r²SCAN run on copper (Fm3̄m), F-P complex formed by replacing two Cu atoms with one F and one P, 108-site supercell, pair separation 3.93 Å, lattice-site separation 4.37 Å, 2 common host neighbors finished: minimum P-Cu distance = 2.51 Å, off-center displacement of P = 0.01 Å